DFT results

The reaction Ga(CH3)3(g) + NH2* → NH(Ga(CH3)2)* + CH4(g) (exchange with a surface group; the two bonds swap partners) at a surface Al atom on otherwise clean (10-10)-oriented AlN surface (H* on an N next to the site, 1.23 nm² cell) was studied in ωB97M-V//r²SCAN+rVV10 (remark: not checked against measurements; other bonds change too; the reference surface relaxed to a lower form; the surface rearranged as it relaxed), where its reaction energy (from the separated reactants to the separated products) equals -1.67 eV and its reaction energy (from the separated reactants to the adsorbed products, before desorption) equals -1.34 eV.